| crystal | case | functional | remark | result |
|---|---|---|---|---|
| parallel MgBr₂-on-SnSe₂ heterobilayer sliding from the AbC AbC to the AbC BcA configuration | registry given bottom first, anions in caps, strained to a shared lattice constant a | rev-vdW-DF2 | not checked against measurements | lattice constant 3.836 Å; change in the electrostatic potential step (vacuum above minus below) -30.1 mV; switchable 2D polarization (half the magnitude of the change in the vertical dipole per area) 0.133 pC/m |
| a bilayer of MoSSe (Se-Mo-S from the bottom) on MoSSe (S-Mo-Se from the bottom) sliding from AbA BcB to AbA CaC stacking | under a vertical pressure of 2 GPa, sites lettered from the bottom, anions in capitals | DFT (LDA) | not checked against measurements | lattice constant (fixed at the lone layer's) 3.182 Å; change in the electrostatic potential step (vacuum above minus below) 150.7 mV; switchable 2D polarization (half the magnitude of the change in the vertical dipole per area) 0.667 pC/m; sliding barrier 31.95 meV per unit cell; sliding barrier per area 3.644 meV/Å²; peak interlayer shear stress 1005 MPa |